Relaxed structures from a DFT study of the reaction BH3 → BH2* + H* (dissociative adsorption) on bare Rh(111)

They can include metastable forms and reference structures, such as a clean host or a free molecule. Learned potentials proposed many of the starting structures, and made any amorphous part.

A slab (BH3Rh64, net moment 0.9 μB), relaxed in r2SCAN+rVV10 with the first 32 atoms held:
68
Lattice="10.7142 0 0 -5.3571 9.2788 0 0 0 25" pbc="T T F"
Rh 0 1.546 6
Rh 2.679 1.546 6
Rh 5.357 1.546 6
Rh 8.036 1.546 6
Rh -1.339 3.866 6
Rh 1.339 3.866 6
Rh 4.018 3.866 6
Rh 6.696 3.866 6
Rh -2.679 6.186 6
Rh 0 6.186 6
Rh 2.679 6.186 6
Rh 5.357 6.186 6
Rh -4.018 8.506 6
Rh -1.339 8.506 6
Rh 1.339 8.506 6
Rh 4.018 8.506 6
Rh 1.339 0.773 8.187
Rh 4.018 0.773 8.187
Rh 6.696 0.773 8.187
Rh 9.375 0.773 8.187
Rh 0 3.093 8.187
Rh 2.679 3.093 8.187
Rh 5.357 3.093 8.187
Rh 8.036 3.093 8.187
Rh -1.339 5.413 8.187
Rh 1.339 5.413 8.187
Rh 4.018 5.413 8.187
Rh 6.696 5.413 8.187
Rh -2.679 7.732 8.187
Rh 0 7.732 8.187
Rh 2.679 7.732 8.187
Rh 5.357 7.732 8.187
Rh 0.002 0.001 10.337
Rh 8.033 0.001 10.337
Rh 4.018 2.32 10.324
Rh 9.375 2.316 10.341
Rh 0.007 4.635 10.334
Rh 8.029 4.636 10.334
Rh -1.339 6.966 10.334
Rh 1.342 6.961 10.341
Rh 4.018 6.957 10.338
Rh 6.693 6.961 10.341
Rh 2.683 0.01 10.352
Rh 5.353 0.01 10.352
Rh 1.35 2.318 10.352
Rh 6.685 2.318 10.352
Rh 2.685 4.631 10.352
Rh 5.35 4.631 10.352
Rh -0.015 1.546 12.498
Rh 8.051 1.545 12.498
Rh -1.339 3.869 12.494
Rh 1.308 3.884 12.489
Rh 6.729 3.884 12.489
Rh -2.676 6.184 12.494
Rh -0.002 6.184 12.494
Rh 2.672 6.2 12.498
Rh 5.365 6.2 12.498
Rh -4.026 8.492 12.498
Rh -1.339 8.469 12.489
Rh 1.348 8.492 12.498
Rh 4.018 8.506 12.497
Rh 2.635 1.521 12.581
Rh 5.401 1.522 12.582
Rh 4.018 3.917 12.581
B 4.017 2.32 13.929
H 2.926 1.69 14.331
H 5.11 1.689 14.33
H 4.016 3.58 14.332

A slab (BH3Rh64, net moment 1 μB), relaxed in r2SCAN+rVV10 with the first 32 atoms held:
68
Lattice="10.7142 0 0 -5.3571 9.2788 0 0 0 25" pbc="T T F"
Rh 0 1.546 6
Rh 2.679 1.546 6
Rh 5.357 1.546 6
Rh 8.036 1.546 6
Rh -1.339 3.866 6
Rh 1.339 3.866 6
Rh 4.018 3.866 6
Rh 6.696 3.866 6
Rh -2.679 6.186 6
Rh 0 6.186 6
Rh 2.679 6.186 6
Rh 5.357 6.186 6
Rh -4.018 8.506 6
Rh -1.339 8.506 6
Rh 1.339 8.506 6
Rh 4.018 8.506 6
Rh 1.339 0.773 8.187
Rh 4.018 0.773 8.187
Rh 6.696 0.773 8.187
Rh 9.375 0.773 8.187
Rh 0 3.093 8.187
Rh 2.679 3.093 8.187
Rh 5.357 3.093 8.187
Rh 8.036 3.093 8.187
Rh -1.339 5.413 8.187
Rh 1.339 5.413 8.187
Rh 4.018 5.413 8.187
Rh 6.696 5.413 8.187
Rh -2.679 7.732 8.187
Rh 0 7.732 8.187
Rh 2.679 7.732 8.187
Rh 5.357 7.732 8.187
Rh 0 0 10.337
Rh 2.682 0.005 10.339
Rh 5.357 0.008 10.348
Rh 8.032 0.005 10.339
Rh 1.345 2.32 10.338
Rh 4.022 2.323 10.346
Rh 6.691 2.323 10.346
Rh 9.369 2.32 10.339
Rh 0 4.638 10.339
Rh 2.684 4.636 10.347
Rh 5.357 4.634 10.346
Rh 8.029 4.636 10.348
Rh -1.34 6.96 10.339
Rh 1.34 6.96 10.339
Rh 4.021 6.954 10.339
Rh 6.694 6.954 10.339
Rh 0 1.549 12.495
Rh 2.643 1.526 12.492
Rh 8.071 1.525 12.492
Rh -1.331 3.869 12.495
Rh 1.332 3.869 12.495
Rh -2.672 6.191 12.495
Rh 0 6.185 12.498
Rh 2.673 6.191 12.495
Rh 5.358 6.227 12.492
Rh -4.016 8.504 12.495
Rh -1.341 8.497 12.495
Rh 1.341 8.497 12.495
Rh 4.016 8.504 12.495
Rh 5.358 1.509 12.588
Rh 3.986 3.885 12.587
Rh 6.729 3.884 12.588
B 5.356 3.093 13.973
H 5.356 1.84 14.355
H 4.272 3.719 14.357
H 6.442 3.72 14.355

A slab (BH3Rh64, net moment 0.9 μB), relaxed in r2SCAN+rVV10 with the first 32 atoms held:
68
Lattice="10.7142 0 0 -5.3571 9.2788 0 0 0 25" pbc="T T F"
Rh 0 1.546 6
Rh 2.679 1.546 6
Rh 5.357 1.546 6
Rh 8.036 1.546 6
Rh -1.339 3.866 6
Rh 1.339 3.866 6
Rh 4.018 3.866 6
Rh 6.696 3.866 6
Rh -2.679 6.186 6
Rh 0 6.186 6
Rh 2.679 6.186 6
Rh 5.357 6.186 6
Rh -4.018 8.506 6
Rh -1.339 8.506 6
Rh 1.339 8.506 6
Rh 4.018 8.506 6
Rh 1.339 0.773 8.187
Rh 4.018 0.773 8.187
Rh 6.696 0.773 8.187
Rh 9.375 0.773 8.187
Rh 0 3.093 8.187
Rh 2.679 3.093 8.187
Rh 5.357 3.093 8.187
Rh 8.036 3.093 8.187
Rh -1.339 5.413 8.187
Rh 1.339 5.413 8.187
Rh 4.018 5.413 8.187
Rh 6.696 5.413 8.187
Rh -2.679 7.732 8.187
Rh 0 7.732 8.187
Rh 2.679 7.732 8.187
Rh 5.357 7.732 8.187
Rh 2.681 0.001 10.338
Rh 10.712 0.001 10.338
Rh 1.339 2.316 10.341
Rh 6.696 2.32 10.324
Rh -0.006 4.635 10.334
Rh 2.685 4.636 10.334
Rh -1.342 6.961 10.341
Rh 1.339 6.967 10.334
Rh 4.021 6.961 10.341
Rh 6.696 6.957 10.338
Rh 5.361 0.01 10.352
Rh 8.031 0.01 10.352
Rh 4.029 2.318 10.352
Rh 9.364 2.318 10.352
Rh 5.364 4.631 10.352
Rh 8.029 4.631 10.352
Rh 0.016 1.546 12.498
Rh 2.663 1.545 12.498
Rh -1.307 3.884 12.489
Rh 1.339 3.869 12.494
Rh 3.986 3.885 12.489
Rh -2.671 6.199 12.498
Rh 0.002 6.184 12.494
Rh 2.676 6.185 12.494
Rh 5.35 6.2 12.498
Rh -4.018 8.505 12.497
Rh -1.348 8.492 12.498
Rh 1.339 8.469 12.489
Rh 4.026 8.492 12.498
Rh 5.313 1.521 12.582
Rh 8.079 1.521 12.581
Rh 6.697 3.916 12.581
B 6.696 2.319 13.929
H 5.602 1.688 14.328
H 7.785 1.689 14.333
H 6.695 3.579 14.332

A slab (BH3Rh64, net moment 0.7 μB), relaxed in r2SCAN+rVV10 with the first 32 atoms held:
68
Lattice="10.7142 0 0 -5.3571 9.2788 0 0 0 25" pbc="T T F"
Rh 0 1.546 6
Rh 2.679 1.546 6
Rh 5.357 1.546 6
Rh 8.036 1.546 6
Rh -1.339 3.866 6
Rh 1.339 3.866 6
Rh 4.018 3.866 6
Rh 6.696 3.866 6
Rh -2.679 6.186 6
Rh 0 6.186 6
Rh 2.679 6.186 6
Rh 5.357 6.186 6
Rh -4.018 8.506 6
Rh -1.339 8.506 6
Rh 1.339 8.506 6
Rh 4.018 8.506 6
Rh 1.339 0.773 8.187
Rh 4.018 0.773 8.187
Rh 6.696 0.773 8.187
Rh 9.375 0.773 8.187
Rh 0 3.093 8.187
Rh 2.679 3.093 8.187
Rh 5.357 3.093 8.187
Rh 8.036 3.093 8.187
Rh -1.339 5.413 8.187
Rh 1.339 5.413 8.187
Rh 4.018 5.413 8.187
Rh 6.696 5.413 8.187
Rh -2.679 7.732 8.187
Rh 0 7.732 8.187
Rh 2.679 7.732 8.187
Rh 5.357 7.732 8.187
Rh -0.002 0.004 10.339
Rh 2.682 0.004 10.338
Rh 5.365 0.005 10.338
Rh 1.342 2.32 10.341
Rh 4.026 2.325 10.346
Rh 6.695 2.311 10.341
Rh 9.366 2.327 10.339
Rh -0.005 4.638 10.341
Rh 2.685 4.637 10.34
Rh -1.343 6.962 10.344
Rh 1.339 6.962 10.339
Rh 4.022 6.958 10.343
Rh 6.696 6.955 10.34
Rh 2.669 9.278 10.332
Rh 5.363 4.629 10.356
Rh 8.03 4.632 10.351
Rh 0.003 1.547 12.5
Rh 2.653 1.535 12.532
Rh -1.313 3.881 12.495
Rh 1.328 3.876 12.494
Rh 3.993 3.907 12.527
Rh -2.671 6.202 12.498
Rh 0.003 6.192 12.497
Rh 2.678 6.192 12.497
Rh 5.351 6.202 12.498
Rh -4.018 8.51 12.496
Rh -1.335 8.504 12.496
Rh 1.341 8.489 12.493
Rh 4.016 8.515 12.498
Rh 5.354 1.525 12.606
Rh 8.074 1.524 12.563
Rh 6.708 3.901 12.589
H 3.993 2.297 13.511
B 6.752 2.341 13.962
H 6.729 3.825 14.205
H 6.789 2.002 15.113

A slab (BH3Rh64, net moment 0.8 μB), relaxed in r2SCAN+rVV10 with the first 32 atoms held:
68
Lattice="10.7142 0 0 -5.3571 9.2788 0 0 0 25" pbc="T T F"
Rh 0 1.546 6
Rh 2.679 1.546 6
Rh 5.357 1.546 6
Rh 8.036 1.546 6
Rh -1.339 3.866 6
Rh 1.339 3.866 6
Rh 4.018 3.866 6
Rh 6.696 3.866 6
Rh -2.679 6.186 6
Rh 0 6.186 6
Rh 2.679 6.186 6
Rh 5.357 6.186 6
Rh -4.018 8.506 6
Rh -1.339 8.506 6
Rh 1.339 8.506 6
Rh 4.018 8.506 6
Rh 1.339 0.773 8.187
Rh 4.018 0.773 8.187
Rh 6.696 0.773 8.187
Rh 9.375 0.773 8.187
Rh 0 3.093 8.187
Rh 2.679 3.093 8.187
Rh 5.357 3.093 8.187
Rh 8.036 3.093 8.187
Rh -1.339 5.413 8.187
Rh 1.339 5.413 8.187
Rh 4.018 5.413 8.187
Rh 6.696 5.413 8.187
Rh -2.679 7.732 8.187
Rh 0 7.732 8.187
Rh 2.679 7.732 8.187
Rh 5.357 7.732 8.187
Rh 8.032 0.01 10.349
Rh -1.326 2.325 10.314
Rh 1.343 2.318 10.34
Rh 4.009 2.321 10.326
Rh 0.003 4.641 10.343
Rh 2.677 4.641 10.345
Rh 5.357 4.632 10.341
Rh 8.035 4.634 10.339
Rh -4.017 6.958 10.337
Rh -1.334 6.965 10.341
Rh 4.012 6.963 10.34
Rh -2.67 9.278 10.347
Rh 5.352 9.277 10.342
Rh 5.36 0.007 10.356
Rh 6.693 2.309 10.354
Rh 1.339 6.968 10.354
Rh -0.009 1.54 12.49
Rh 2.658 1.556 12.515
Rh -1.352 3.845 12.493
Rh 1.337 3.859 12.501
Rh 4.031 3.858 12.497
Rh 6.695 3.887 12.503
Rh -2.681 6.176 12.494
Rh -0.003 6.168 12.495
Rh 2.683 6.168 12.496
Rh 5.355 6.179 12.495
Rh -4.03 8.495 12.498
Rh -1.371 8.459 12.526
Rh 4.045 8.49 12.503
Rh 8.042 1.548 12.568
Rh 5.38 1.55 12.609
Rh 1.352 8.468 12.608
H 3.995 0.792 13.508
B 6.749 0.745 14.009
H 1.37 8.569 14.232
H 6.776 1.084 15.159

A slab (BH3Rh64, net moment 0.8 μB), relaxed in r2SCAN+rVV10 with the first 32 atoms held:
68
Lattice="10.7142 0 0 -5.3571 9.2788 0 0 0 25" pbc="T T F"
Rh 0 1.546 6
Rh 2.679 1.546 6
Rh 5.357 1.546 6
Rh 8.036 1.546 6
Rh -1.339 3.866 6
Rh 1.339 3.866 6
Rh 4.018 3.866 6
Rh 6.696 3.866 6
Rh -2.679 6.186 6
Rh 0 6.186 6
Rh 2.679 6.186 6
Rh 5.357 6.186 6
Rh -4.018 8.506 6
Rh -1.339 8.506 6
Rh 1.339 8.506 6
Rh 4.018 8.506 6
Rh 1.339 0.773 8.187
Rh 4.018 0.773 8.187
Rh 6.696 0.773 8.187
Rh 9.375 0.773 8.187
Rh 0 3.093 8.187
Rh 2.679 3.093 8.187
Rh 5.357 3.093 8.187
Rh 8.036 3.093 8.187
Rh -1.339 5.413 8.187
Rh 1.339 5.413 8.187
Rh 4.018 5.413 8.187
Rh 6.696 5.413 8.187
Rh -2.679 7.732 8.187
Rh 0 7.732 8.187
Rh 2.679 7.732 8.187
Rh 5.357 7.732 8.187
Rh 0.006 0.004 10.34
Rh 8.029 0.004 10.341
Rh -1.337 2.321 10.345
Rh 6.702 2.327 10.326
Rh 0.001 4.635 10.343
Rh 2.681 4.632 10.34
Rh 5.352 4.632 10.347
Rh 8.033 4.637 10.34
Rh -1.342 6.945 10.314
Rh -4.017 6.965 10.342
Rh 1.334 6.963 10.339
Rh 4.017 6.96 10.337
Rh 5.349 0.009 10.355
Rh 1.347 2.316 10.353
Rh 4.023 2.314 10.356
Rh -2.668 9.277 10.35
Rh 8.023 1.54 12.497
Rh -0.017 1.551 12.496
Rh -1.345 3.872 12.501
Rh 1.326 3.879 12.494
Rh 3.995 3.917 12.525
Rh 6.716 3.88 12.516
Rh -2.679 6.197 12.49
Rh -0.013 6.208 12.493
Rh 2.671 6.193 12.494
Rh 5.354 6.202 12.498
Rh -4.045 8.489 12.503
Rh 1.358 8.496 12.504
Rh 4.012 8.511 12.494
Rh 5.349 1.525 12.608
Rh 2.64 1.553 12.609
Rh -1.342 8.499 12.569
H 5.386 3.107 13.507
B 3.97 0.744 14.009
H 2.714 1.502 14.231
H 4.247 0.552 15.16

A slab (BH3Rh64, net moment 0.8 μB), relaxed in r2SCAN+rVV10 with the first 32 atoms held:
68
Lattice="10.7142 0 0 -5.3571 9.2788 0 0 0 25" pbc="T T F"
Rh 0 1.546 6
Rh 2.679 1.546 6
Rh 5.357 1.546 6
Rh 8.036 1.546 6
Rh -1.339 3.866 6
Rh 1.339 3.866 6
Rh 4.018 3.866 6
Rh 6.696 3.866 6
Rh -2.679 6.186 6
Rh 0 6.186 6
Rh 2.679 6.186 6
Rh 5.357 6.186 6
Rh -4.018 8.506 6
Rh -1.339 8.506 6
Rh 1.339 8.506 6
Rh 4.018 8.506 6
Rh 1.339 0.773 8.187
Rh 4.018 0.773 8.187
Rh 6.696 0.773 8.187
Rh 9.375 0.773 8.187
Rh 0 3.093 8.187
Rh 2.679 3.093 8.187
Rh 5.357 3.093 8.187
Rh 8.036 3.093 8.187
Rh -1.339 5.413 8.187
Rh 1.339 5.413 8.187
Rh 4.018 5.413 8.187
Rh 6.696 5.413 8.187
Rh -2.679 7.732 8.187
Rh 0 7.732 8.187
Rh 2.679 7.732 8.187
Rh 5.357 7.732 8.187
Rh 0.002 0.001 10.34
Rh 5.346 0.004 10.339
Rh -1.336 2.316 10.342
Rh 4.025 2.327 10.344
Rh 6.69 2.328 10.334
Rh 0.007 4.633 10.342
Rh 2.679 4.63 10.342
Rh 5.358 4.632 10.341
Rh 8.032 4.638 10.339
Rh -1.341 6.966 10.34
Rh 1.343 6.956 10.344
Rh 4.016 6.952 10.347
Rh 6.691 6.962 10.347
Rh 2.675 9.278 10.34
Rh 2.682 0.01 10.354
Rh 1.351 2.32 10.352
Rh -0.015 1.545 12.498
Rh 8.025 1.542 12.499
Rh -1.344 3.864 12.497
Rh 1.302 3.873 12.498
Rh 6.723 3.867 12.495
Rh -2.678 6.179 12.497
Rh -0.003 6.183 12.496
Rh 2.654 6.197 12.526
Rh 5.375 6.192 12.525
Rh -4.028 8.493 12.499
Rh -1.339 8.474 12.496
Rh 1.339 8.506 12.499
Rh 4.014 8.517 12.5
Rh 2.654 1.527 12.596
Rh 5.389 1.524 12.566
Rh 4.019 3.869 12.585
H 4.015 5.431 13.533
B 4.013 2.293 13.968
H 2.694 1.563 14.206
H 4.331 2.4 15.12
